| Compound | Case | Method | Kinetic energy of the Ti along the normal (at 108.16 fs) [eV] | Kinetic energy of the Ti along the normal (at 136.23 fs) [eV] | Kinetic energy of the Ti along the normal (at 167.1 fs) [eV] |
|---|---|---|---|---|---|
| initially bare TiN(100) with 2.8 O_N substitutions per nm² | recoil ejection of Ti from the surface, kick along the outward normal to the Ti atom, which has 3 Ti-N and 2 Ti-O bonds to the surface and lies 0.22 Å below the highest atom, 0.71 nm² cell at 0 K, one trajectory after a recoil of 8.224 eV | r2SCAN molecular dynamics | 0.83 | 0.68 | 0.60 |